DFT results

Na2K2SSe (P4mm)
functional: DFT (PBEsol)
total (electronic + ionic) dielectric constant: 9.2

ScInO3 (R3c)
functional: DFT (PBEsol)
total (electronic + ionic) dielectric constant: 16.8

W2InCsO8 (P-3m1)
functional: r2SCAN meta-GGA
total (electronic + ionic) dielectric constant: 5.6

magnesium telluride (P4_2/mnm)
functional: DFT-LDA
total (electronic + ionic) dielectric constant: 7.6
measured: MgTe (β, wurtzite, P63mc): static permittivity = 6.1